Na3PaZr2Se6 in P-1 | DFT (r2SCAN) | g(EF): 0.24 per eV per atom